| crystal | symmetry | system | method | remark | result |
|---|---|---|---|---|---|
| Mg₄Pd₂GaAl | P6̄m2 | - | PET-OMAD-S (machine-learned potential) | - | lowest ω_opt(Γ) (< 0 if imaginary) 80.10 cm⁻¹ |
| Cu₂CdSiSSe₃(010) surface | Cm | 11.9 Å slab | HSE06 hybrid DFT | - | mean distance to the closest neighbouring atom 2.285 Å; film thickness measured between the outermost atomic centers 12.12 Å; shortest interatomic distance 2.154 Å |
| WRh2Cu | I4/mmm | (100) surface, 9.6 Å film | r2SCAN meta-GGA | - | D(E) averaged from about 0.2 eV below to about 0.2 eV above EF 0.825 states/eV per atom |
| BaZnOS | Pca21 | (100) surface, 12.5 Å film | sX-LDA | - | computed lowest direct band-gap energy E_dir 2.724 eV |
| Zr₆MnSn₂ | P6̄2m | - | DFT-LDA | - | D(E) averaged from about 0.4 eV below to about 0.4 eV above EF 1.040 states/eV per atom |
| Zn5Se4Te | Cm | - | r2SCAN meta-GGA | - | a-axis length 7.041 Å; length of lattice vector b 20.36 Å; cell length c 4.073 Å |
| AgZn2BO4 | I-42m | (100) surface, 7.1 Å film | DFT (PBEsol) | - | ionization potential (IP) 6.54 eV |
| VTaO₄ | P2/c | - | HISS | doubtful | computed largest spacing between adjacent energy levels near the Fermi level 3.944 eV |
| Nb₂Al₃ | C2/m | - | r2SCAN meta-GGA | - | a-axis length 9.431 Å; length of lattice vector b 3.662 Å; cell length c 6.483 Å; volumetric mass density 5.360 g/cc; mean distance to the closest neighbouring atom 2.722 Å; interaxial angle β in the conventional cell 132.4 ° |
| ordered In₀.₇₅Ga₀.₂₅Sb | Amm2 | - | PET-MAD-S 1.6 (machine-learned potential) | - | bulk modulus K 41 GPa |
| Ag₂AsS₃(010) surface | Imm2 | 17.1 Å slab | r2SCAN meta-GGA | - | mean distance to the closest neighbouring atom 2.339 Å; film thickness measured between the outermost atomic centers 15.12 Å; shortest interatomic distance 2.190 Å |
| Zr₂GaC MAX phase | - | - | DFT (PBEsol) | - | a-axis length 3.294 Å; cell length c 14.11 Å; volumetric mass density 6.616 g/cc; mean distance to the closest neighbouring atom 2.449 Å; shortest interatomic distance 2.277 Å |
| NiAu2Zn2 | - | (001) film, about 11 Å thick (on the ordered crystal's own axes), with Cu for the outermost Zn | MS-B86bl | - | work function 4.67 eV |
| hexagonal perovskite Ba₅Nb₄O₁₅ | - | Ga dopant on a Nb site (Ga_Nb) (3-fold site), 1 out of 4 | DFT (PBEsol) | - | substitution energy 7.85 eV |
| Ni₂H(101̄1) surface | P3̄m1 | 9.6 Å slab | DFT (PBEsol) | - | computed band gap 0.00 eV |
| W3Si5C8 | Pm | - | HSE06 hybrid DFT | - | D(E) averaged from about 0.4 eV below to about 0.4 eV above EF 0.253 states/eV per atom |
| Pd₈Au₃(001) surface | C2/m | 9.7 Å slab | HSE06 hybrid DFT | - | work function 5.00 eV |
| VTa₂NbC₄ | R3m | - | DFT (PBEsol) | - | D(E) averaged from about 0.2 eV below to about 0.2 eV above EF 0.387 states/eV per atom; G_Hill 222.1 GPa; modulus of elasticity (Hill average) 543.9 GPa; c11 613.2 GPa; c12 168.5 GPa; c13 207.8 GPa |
| AlGa₂B₃N₆ | P31m | - | DFT-LDA | - | hole conductivity effective mass (directional harmonic mean) 0.796 m_0 |
| Al₂S₂Se | I4₁md | - | PET-OMat-S (machine-learned potential) | - | c44 20.07 GPa; maximum zone-centre vibrational frequency of the computational cell 487.1 cm⁻¹; Poisson's ratio νH in the Hill approximation 0.215; vL (polycrystal) 4.569 km s⁻¹; vt (polycrystal) 2.752 km s⁻¹; Debye temperature ΘD from the average sound velocity 309.5 K |
| Ga₃AlP₂Sb₂ | C2 | neutral Ga-on-Sb antisite defect (Ga_Sb), 32-atom simulation cell | MS0 | doubtful: the moment doesn't fit the electron count, so bands are partly filled on this k-mesh | cell spin magnetic moment 1.222 μB; maximum spin magnetic moment on a single atom 0.181 μB |
| PtSeTe | P3̄m1 | sheet, 3-layer stack | DFT-LDA | - | work function 5.31 eV |
| cadmium ferrite | I4₁/amd | neutral Fe vacancy (V_Fe), 28-atom supercell, elemental reference states | HSE06 hybrid DFT | doubtful: it includes the strain energy of another functional's geometry | formation enthalpy 8.36 eV |
| Fe₃Al₂Ge | P6₃/mmc | - | HSE06 hybrid DFT | - | computed band gap 0.00 eV |